## α-cristobalite SiO2(101) with 4.9 single silanols per nm², band of the O-H stretch of hydrogen-bonded OH bonded to Si (one mode per cell) at the reacting site before the step O-MoCl4* + BEt3 → O-MoEtCl3* + BEt2Cl (earlier: MoCl5 binds at O-H and loses Cl as HCl), 1.6 nm² cell
rev-vdW-DF2 results
remark: such values missed their lab check in r2SCAN+rVV10
harmonic wavenumber: 3483 1/cm

## diamond-cubic germanium (Fd-3m), interstitial O complexed with a substitutional C atom, at the measured lattice, charge 0, Cs symmetry, local vibrational mode: the highest of 5, an asymmetric Ge-O-Ge stretch
hybrid DFT (HSE06) results
harmonic mode frequency ω (64-site supercell, Brillouin zone sampled at one point): 898 1/cm

## clean Ru(0001), band of the umbrella of CH3 bonded to N (mixed with the antisymmetric deformation of CH3 bonded to N; 10 modes per cell) at the reacting site after the step Ta(NMe2)5 → Ta(NMe2)4* + NMe2*, 1.0 nm² supercell
rev-vdW-DF2 results
remark: such values missed their lab check in r2SCAN+rVV10; the product may have lower forms
intensity-weighted band center in the harmonic approximation: 1401 1/cm

## β-Si3N4(0001) (NH2: 6.0 nm⁻², NH: 6.0 nm⁻²), band of the rock of NH2 bonded to Si (2 modes per cell) at the reacting site after the step N-H* + Mo(NtBu)2(NMe2)2 → N-Mo(NtBu)2(NMe2)* + HNMe2, 1.5 nm² supercell
rev-vdW-DF2 results
remark: such values missed their lab check in r2SCAN+rVV10; the product may have lower forms
intensity-weighted band center in the harmonic approximation: 885 1/cm

## 4H-SiC (P63mc), S on C's site next to interstitial C, 4H polytype, charge +1, C1 symmetry, local vibrational mode: the highest of 2 found about its light atoms, mainly a stretch of C-C
PBEsol at r2SCAN's lattice results
harmonic wavenumber: 1382 1/cm

## hydroxylated (-111) surface of monoclinic HfO2 with 2.3 terminal OH/nm² and 2.3 bridging OH/nm², gain peak (mostly the C-H stretch of CH bonded to two C and Ru) in the infrared difference spectrum (after less before, reacting groups only, field normal to the surface, 20 cm-1 line width) of the step O-H* + RuCp2 → O-Ru(C5H5)* + CpH, 1.3 nm² supercell
r2SCAN+rVV10 results
remark: such values missed their lab check in r2SCAN+rVV10; the product may have lower forms
harmonic wavenumber: 3238 1/cm

## clean Ir(111), band of the skeletal bend at N bonded to two C, Hf and Ir (mixed with the Hf-N stretch of N bonded to two C, Hf and Ir; the higher in wavenumber of 2 such; one mode per cell) at the reacting site after the step Hf(NMe2)4 → Hf(NMe2)3* + NMe2*, 1.0 nm² supercell
r2SCAN+rVV10 results
remark: such values missed their lab check in r2SCAN+rVV10; the product may have lower forms
harmonic wavenumber: 538 1/cm
harmonic vibrational frequency upon H-to-D isotopic substitution: 473 1/cm

## wurtzite aluminum nitride, missing N atom complexed with B on the Al site, charge +3, Cs symmetry, local vibrational mode: the 2nd highest of 2
HSE06 at r2SCAN's lattice results
remark: may lie within the host's longitudinal optical band
harmonic wavenumber: 980 1/cm

## hexagonal gallium(III) nitride, S on the N site complexed with Mn on the Ga site, charge 0, Cs symmetry, local vibrational mode: the highest of 3, in a phonon gap
RPBE at r2SCAN's lattice results
remark: its lab check passed, but had no case like this
harmonic wavenumber: 405 1/cm

## hydroxylated (0001) surface of α-Al2O3 at a bridging OH coverage of 15.3 nm⁻², band of the symmetric Ru-C stretch of C bonded to O and Ru (mixed with the symmetric Ru-C stretch of C bonded to three C and Ru; skeletal bend at C bonded to three C and Ru; one mode per cell) at the reacting site after the step Ru(dmbd)(CO)3 → Ru(dmbd)(CO)2* + CO (dmbd = 2,3-dimethylbutadiene), 1.4 nm² supercell
rev-vdW-DF2 results
remark: such values missed their lab check in r2SCAN+rVV10; the product may have lower forms
harmonic wavenumber: 479 1/cm

## amorphous InGaZnO4 with 6.9 OH/nm², band of the O-H stretch of hydrogen-bonded OH bonded to two Zn (one mode per cell) at the reacting site after the step O-H* + AlMe3 → O-AlMe2* + CH4, 1.2 nm² supercell
rev-vdW-DF2 results
remark: such values missed their lab check in r2SCAN+rVV10; one small patch, and a learned potential made the glass; the product may have lower forms
harmonic wavenumber: 3361 1/cm

## clean Mo(110), band of the skeletal bend at N bonded to two C and two Mo (mixed with the rock of CH3 bonded to N; symmetric Mo-N stretch of N bonded to two C and two Mo; one mode per cell) at the reacting site before the step NMe2* → MeN=CH2* + H* (earlier: NMe2 is adsorbed alone), 1.1 nm² supercell
r2SCAN+rVV10 results
remark: such values missed their lab check in r2SCAN+rVV10
harmonic wavenumber: 514 1/cm
harmonic vibrational frequency upon H-to-D isotopic substitution: 439 1/cm

## 3C-gallium(III) phosphide, S on the P site complexed with N on the P site, charge +1, Cs symmetry, local vibrational mode: the 3rd highest of 3
PBEsol at r2SCAN's lattice results
harmonic mode frequency ω (64-site supercell, Brillouin zone sampled at one point): 455 1/cm

## monoclinic zirconium dioxide, O self-interstitial complexed with the O self-interstitial, charge +1, at a 3-fold site of O, C1 symmetry, local vibrational mode: the 2nd highest of 2, mainly a stretch of O-O
PBEsol at r2SCAN's lattice results
remark: its lab check passed, but had no case like this
harmonic wavenumber: 920 1/cm

## clean Rh(111), band of the bend of CH bonded to two C and Co (mixed with the C-C stretch of CH bonded to two C and Co; the 4th highest in wavenumber of 6 such; 2 modes per cell) at the reacting site after the step CoCp(CO)2 → Co(C5H5)(CO)* + CO*, 1.0 nm² supercell
DFT-PBEsol results
remark: such values missed their lab check in r2SCAN+rVV10; the product may have lower forms
intensity-weighted band center in the harmonic approximation: 989 1/cm